PBEsol predicts that AuGa (space group Pnma) has a DOS within ~0.2 eV of E_F of 0.225 states/eV per atom.
AM05 gives Ni₃In₂Ge (space group P6/mmm, No. 191) a DOS within ~0.2 eV of E_F of 0.563 states/eV per atom.
HSE06 predicts that PdNiSn₄ (space group P4/mmm, No. 123) (under an applied pressure of 2 GPa) has a DOS within ~0.2 eV of E_F of 0.331 states/eV per atom.
HSE06 predicts that Nb₃MoCN₂ (space group Immm, No. 71) has a DOS within ~0.2 eV of E_F of 0.302 states/eV per atom.
r2SCAN predicts that La₃Sn (space group I4/mmm, No. 139) has a DOS within ~0.2 eV of E_F of 1.255 states/eV per atom, a Fermi-surface average of v_F of 3.669 10⁵ m/s, a Drude plasma energy ħω_p averaged over directions of 4.287 eV, an ω_p (basal plane) of 4.477 eV, a Drude ħω_p (c-axis component) of 3.878 eV and an orientation-averaged ρλ product of 11.83 10⁻¹⁶ Ω m².
HSEsol predicts that AlNb₂Ru₃ (space group P4/mmm, No. 123) has a DOS within ~0.2 eV of E_F of 0.412 states/eV per atom.
MS2 predicts that AgCu4Al3 (space group P3m1) has a DOS within ~0.2 eV of E_F of 0.305 states/eV per atom.
r2SCAN gives FeCo3Pt2 (space group P2/m) a DOS within ~0.2 eV of E_F of 0.729 states/eV per atom, a spin polarization ratio near the Fermi energy of -66.02 % and a largest local spin magnetic moment μ_spin of 3.075 μ_B.
r2SCAN predicts that Hf₂AlB₆ (space group P6/mmm, No. 191) has a DOS within ~0.2 eV of E_F of 0.133 states/eV per atom.
LDA+SOC gives PdAu₃ (space group I4/mmm, No. 139) a DOS within ~0.2 eV of E_F of 0.336 states/eV per atom.
v2-sregTM gives W₃Rh₅ (space group Amm2, No. 38) a DOS within ~0.2 eV of E_F of 0.802 states/eV per atom.
r2SCAN gives beta-diniobium nitride (space group P3̄1m, No. 162) a DOS within ~0.2 eV of E_F of 0.377 states/eV per atom.